{"formula": "C3Nb2W2", "sg": "I4/mmm, no. 139", "case": "neutral vacant C site (next to 4 Nb and 2 W), 35-atom supercell, referenced to the pure elements", "xc": "PBEsol", "defect formation energy [eV]": 0.49}
{"formula": "SeZn", "case": "neutral interstitial Zn, Se-rich environment, 32 atoms per supercell", "xc": "PBEsol", "defect formation energy [eV]": 4.11}
{"formula": "MnO", "sg": "R-3m, no. 166", "case": "neutral vacant O site, Mn-rich environment, 28 atoms per supercell", "xc": "r2SCAN", "remark": "doubtful: it includes the strain energy of another functional's geometry", "defect formation energy [eV]": 1.10}
{"formula": "Fe2Ni", "sg": "I4/mmm", "case": "neutral Fe vacancy, under -0.5% of biaxial strain in the (001) plane, 27-atom cell, Fe-rich", "xc": "r²SCAN+rVV10", "remark": "doubtful: it includes the strain energy of another functional's geometry", "defect formation energy [eV]": 1.51}
{"formula": "ScGe2SbTe5", "sg": "P3m1", "case": "neutral Te vacancy (next to 3 Sb), 36-atom cell, from the pure elements", "xc": "rVV10", "remark": "doubtful", "defect formation energy [eV]": 1.71}
{"formula": "Sr2NbTiO6", "sg": "P4/mmm", "case": "neutral O vacancy (next to 1 Nb and 1 Ti), 30-atom cell, from the pure elements", "xc": "PBEsol", "defect formation energy [eV]": 6.29}
{"formula": "Al4NiRhRu2", "sg": "R-3m, no. 166", "case": "neutral Ru-on-Rh antisite defect, 32-atom supercell, referenced to the pure elements", "xc": "PBE", "defect formation energy [eV]": 0.79}
{"formula": "AlN2Sc", "sg": "C2/m, no. 12", "case": "neutral vacant N site (next to 2 Al and 4 Sc), 24-atom supercell, referenced to the pure elements", "xc": "r²SCAN+D3(BJ)-ATM", "defect formation energy [eV]": 4.38}